{"formula": "HgGaSbTe", "sg": "R3m", "case": "temperature: 300, grain: 1", "xc": "r2SCAN+rVV10", "remark": "without scattering by electrons", "LTC in the direction of easiest heat flow at 300 K from the phonon Boltzmann equation at the r2SCAN level [W/(m·K)]": 2.14, "isotopically pure average lattice thermal conductivity at 300 K (r2SCAN, BTE) [W/(m·K)]": 1.83, "κ_lat along the a axis at 300 K from the phonon Boltzmann equation in r2SCAN [W/(m·K)]": 2.14, "lattice thermal conductivity along the b axis at 300 K (BTE, r2SCAN) [W/(m·K)]": 2.14, "lattice thermal conductivity κ_L in the c direction at 300 K from the phonon BTE with the r2SCAN functional [W/(m·K)]": 1.20}
{"formula": "HfLi2N2", "sg": "P-3m1", "xc": "r²SCAN", "LTC in the direction of easiest heat flow at 300 K from the phonon Boltzmann equation at the r2SCAN level [W/(m·K)]": 16.22}
{"formula": "wurtz-stannite copper zinc silicon sulfide", "xc": "r²SCAN", "LTC in the direction of easiest heat flow at 300 K from the phonon Boltzmann equation at the r2SCAN level [W/(m·K)]": 8.38}
{"formula": "monoclinic BiSrO3", "xc": "r²SCAN", "LTC in the direction of easiest heat flow at 300 K from the phonon Boltzmann equation at the r2SCAN level [W/(m·K)]": 1.97}
{"formula": "SrSiTeO6", "sg": "P312", "xc": "r²SCAN", "LTC in the direction of easiest heat flow at 300 K from the phonon Boltzmann equation at the r2SCAN level [W/(m·K)]": 12.91}
{"formula": "AlAg2BS4", "sg": "I-4", "xc": "r²SCAN", "LTC in the direction of easiest heat flow at 300 K from the phonon Boltzmann equation at the r2SCAN level [W/(m·K)]": 1.28}
{"formula": "PrLiO2", "sg": "P21/c", "xc": "r²SCAN", "LTC in the direction of easiest heat flow at 300 K from the phonon Boltzmann equation at the r2SCAN level [W/(m·K)]": 3.55}
{"formula": "ZnBeO2", "sg": "I-42d", "xc": "r²SCAN", "LTC in the direction of easiest heat flow at 300 K from the phonon Boltzmann equation at the r2SCAN level [W/(m·K)]": 28.20}
{"formula": "Hf3O3N2", "sg": "Cmcm", "xc": "r²SCAN", "LTC in the direction of easiest heat flow at 300 K from the phonon Boltzmann equation at the r2SCAN level [W/(m·K)]": 17.56}
{"formula": "pyrite-type zinc diselenide", "sg": "Pa-3", "xc": "r²SCAN", "LTC in the direction of easiest heat flow at 300 K from the phonon Boltzmann equation at the r2SCAN level [W/(m·K)]": 1.43}
{"formula": "Sn2MgO3", "sg": "Pnma", "xc": "r²SCAN", "LTC in the direction of easiest heat flow at 300 K from the phonon Boltzmann equation at the r2SCAN level [W/(m·K)]": 6.34}
{"formula": "GaSc2S", "sg": "Cmcm", "case": "temperature: 300, grain: 1", "xc": "r2SCAN+rVV10", "remark": "without scattering by electrons; metallic, and in good metals electrons carry most of the heat; the lattice part leaves out scattering by electrons, so may be too high", "LTC in the direction of easiest heat flow at 300 K from the phonon Boltzmann equation at the r2SCAN level [W/(m·K)]": 15.63, "isotopically pure average lattice thermal conductivity at 300 K (r2SCAN, BTE) [W/(m·K)]": 12.69, "κ_lat along the a axis at 300 K from the phonon Boltzmann equation in r2SCAN [W/(m·K)]": 13.64, "lattice thermal conductivity along the b axis at 300 K (BTE, r2SCAN) [W/(m·K)]": 8.22, "lattice thermal conductivity κ_L in the c direction at 300 K from the phonon BTE with the r2SCAN functional [W/(m·K)]": 15.63}
{"formula": "Ga2CaAs2", "sg": "P2/m", "xc": "r²SCAN", "LTC in the direction of easiest heat flow at 300 K from the phonon Boltzmann equation at the r2SCAN level [W/(m·K)]": 5.78}
{"formula": "SnCdAg2Te4", "sg": "I-4", "case": "temperature: 300", "xc": "r2SCAN+rVV10", "LTC in the direction of easiest heat flow at 300 K from the phonon Boltzmann equation at the r2SCAN level [W/(m·K)]": 1.11, "isotopically pure average lattice thermal conductivity at 300 K (r2SCAN, BTE) [W/(m·K)]": 1.09, "four-phonon scattering fraction for heat-carrying modes at 300 K from the Boltzmann transport equation with r2SCAN [%]": 33.0, "κ-weighted median phonon MFP (r2SCAN, BTE, 300 K) [nm]": 54.8, "κ_lat along the a axis at 300 K from the phonon Boltzmann equation in r2SCAN [W/(m·K)]": 1.07, "lattice thermal conductivity along the b axis at 300 K (BTE, r2SCAN) [W/(m·K)]": 1.07}
{"formula": "MgCuAgSiTe4", "sg": "I-4", "xc": "r2SCAN+rVV10", "LTC in the direction of easiest heat flow at 300 K from the phonon Boltzmann equation at the r2SCAN level [W/(m·K)]": 2.48}
{"formula": "Ga2Cu2SeS3", "sg": "C2", "xc": "r²SCAN", "LTC in the direction of easiest heat flow at 300 K from the phonon Boltzmann equation at the r2SCAN level [W/(m·K)]": 9.72}
{"formula": "AlDyCO", "sg": "P63mc", "xc": "r²SCAN", "LTC in the direction of easiest heat flow at 300 K from the phonon Boltzmann equation at the r2SCAN level [W/(m·K)]": 18.26}
{"formula": "Ca2Ge3O8", "sg": "C2/m", "case": "temperature: 300", "xc": "r²SCAN", "LTC in the direction of easiest heat flow at 300 K from the phonon Boltzmann equation at the r2SCAN level [W/(m·K)]": 9.98, "isotopically pure average lattice thermal conductivity at 300 K (r2SCAN, BTE) [W/(m·K)]": 7.58, "four-phonon scattering fraction for heat-carrying modes at 300 K from the Boltzmann transport equation with r2SCAN [%]": 7.0, "κ-weighted median phonon MFP (r2SCAN, BTE, 300 K) [nm]": 42.7, "κ_lat along the a axis at 300 K from the phonon Boltzmann equation in r2SCAN [W/(m·K)]": 7.25, "lattice thermal conductivity along the b axis at 300 K (BTE, r2SCAN) [W/(m·K)]": 6.06}
{"formula": "strontium orthogermanate", "sg": "P21/c", "xc": "r²SCAN", "LTC in the direction of easiest heat flow at 300 K from the phonon Boltzmann equation at the r2SCAN level [W/(m·K)]": 2.49}
{"formula": "α-thorium silicate", "xc": "r²SCAN", "LTC in the direction of easiest heat flow at 300 K from the phonon Boltzmann equation at the r2SCAN level [W/(m·K)]": 17.77}
{"formula": "AlCdSbTe", "sg": "R3m", "xc": "r²SCAN", "LTC in the direction of easiest heat flow at 300 K from the phonon Boltzmann equation at the r2SCAN level [W/(m·K)]": 9.76}
{"formula": "Mg2Zn3TeS4", "sg": "I-4m2", "xc": "r²SCAN", "LTC in the direction of easiest heat flow at 300 K from the phonon Boltzmann equation at the r2SCAN level [W/(m·K)]": 8.87}
{"formula": "CdCu2GeSeS3", "sg": "Cm", "xc": "r²SCAN", "LTC in the direction of easiest heat flow at 300 K from the phonon Boltzmann equation at the r2SCAN level [W/(m·K)]": 4.79}
{"formula": "SnCd2GeP4", "sg": "I-4", "case": "temperature: 300, grain: 1", "xc": "r2SCAN+rVV10", "LTC in the direction of easiest heat flow at 300 K from the phonon Boltzmann equation at the r2SCAN level [W/(m·K)]": 13.79, "isotopically pure average lattice thermal conductivity at 300 K (r2SCAN, BTE) [W/(m·K)]": 13.95, "four-phonon scattering fraction for heat-carrying modes at 300 K from the Boltzmann transport equation with r2SCAN [%]": 15.9, "κ-weighted median phonon MFP (r2SCAN, BTE, 300 K) [nm]": 313.6, "κ_lat along the a axis at 300 K from the phonon Boltzmann equation in r2SCAN [W/(m·K)]": 13.79, "lattice thermal conductivity along the b axis at 300 K (BTE, r2SCAN) [W/(m·K)]": 13.79}
{"formula": "NiMgGe2O6", "sg": "R3", "case": "temperature: 300, grain: 50", "xc": "r²SCAN", "remark": "without scattering by spins", "LTC in the direction of easiest heat flow at 300 K from the phonon Boltzmann equation at the r2SCAN level [W/(m·K)]": 16.82, "isotopically pure average lattice thermal conductivity at 300 K (r2SCAN, BTE) [W/(m·K)]": 16.54, "κ_lat along the a axis at 300 K from the phonon Boltzmann equation in r2SCAN [W/(m·K)]": 16.82, "lattice thermal conductivity along the b axis at 300 K (BTE, r2SCAN) [W/(m·K)]": 16.82, "lattice thermal conductivity κ_L in the c direction at 300 K from the phonon BTE with the r2SCAN functional [W/(m·K)]": 14.86}
{"formula": "SnGa2Te", "sg": "I-42d", "xc": "r²SCAN", "LTC in the direction of easiest heat flow at 300 K from the phonon Boltzmann equation at the r2SCAN level [W/(m·K)]": 9.22}
{"formula": "SnZn2SiP4", "sg": "I-4", "xc": "r²SCAN", "LTC in the direction of easiest heat flow at 300 K from the phonon Boltzmann equation at the r2SCAN level [W/(m·K)]": 28.68}
{"formula": "Sc2Ba2O5", "sg": "Ima2", "case": "temperature: 300", "xc": "r²SCAN", "LTC in the direction of easiest heat flow at 300 K from the phonon Boltzmann equation at the r2SCAN level [W/(m·K)]": 3.85, "isotopically pure average lattice thermal conductivity at 300 K (r2SCAN, BTE) [W/(m·K)]": 3.21, "four-phonon scattering fraction for heat-carrying modes at 300 K from the Boltzmann transport equation with r2SCAN [%]": 9.0, "κ-weighted median phonon MFP (r2SCAN, BTE, 300 K) [nm]": 47.2, "κ_lat along the a axis at 300 K from the phonon Boltzmann equation in r2SCAN [W/(m·K)]": 2.70, "lattice thermal conductivity along the b axis at 300 K (BTE, r2SCAN) [W/(m·K)]": 3.06}
{"formula": "CdHgMg2Se4", "sg": "I-42m", "xc": "r2SCAN+rVV10", "LTC in the direction of easiest heat flow at 300 K from the phonon Boltzmann equation at the r2SCAN level [W/(m·K)]": 2.22, "κ_lat of a polycrystal with 50 nm grains normalised to the single-crystal value (vdW-corrected r2SCAN, T = 300 K) [%]": 59.8}
{"formula": "Li3P", "sg": "P63/mmc", "xc": "r2SCAN+rVV10", "LTC in the direction of easiest heat flow at 300 K from the phonon Boltzmann equation at the r2SCAN level [W/(m·K)]": 3.77}
{"formula": "HgMgSe2", "sg": "I-42d", "case": "temperature: 300", "xc": "r2SCAN+rVV10", "LTC in the direction of easiest heat flow at 300 K from the phonon Boltzmann equation at the r2SCAN level [W/(m·K)]": 0.74, "isotopically pure average lattice thermal conductivity at 300 K (r2SCAN, BTE) [W/(m·K)]": 0.66, "four-phonon scattering fraction for heat-carrying modes at 300 K from the Boltzmann transport equation with r2SCAN [%]": 36.7, "κ-weighted median phonon MFP (r2SCAN, BTE, 300 K) [nm]": 8.6, "κ_lat along the a axis at 300 K from the phonon Boltzmann equation in r2SCAN [W/(m·K)]": 0.61, "lattice thermal conductivity along the b axis at 300 K (BTE, r2SCAN) [W/(m·K)]": 0.61}
{"formula": "InAsO3", "sg": "R3m", "xc": "r²SCAN", "LTC in the direction of easiest heat flow at 300 K from the phonon Boltzmann equation at the r2SCAN level [W/(m·K)]": 7.25, "κ_L(isotopically pure)/κ_L(natural) − 1 (r2SCAN, 300 K) [%]": 0.05}